crystal	symmetry	system	functional	remark	pressure coefficient of the (+1/0) transition level relative to the valence band maximum [meV/GPa]	pressure coefficient of E_C − ε(+1/0) [meV/GPa]
rhombohedral lanthanum aluminate	R-3c	defect pair of a Mg-on-Al substitution and a Si-on-Al substitution, in its lowest form at each charge	HSE06	rough, as the host's stress is far from linear; not checked against measurements	-5	-4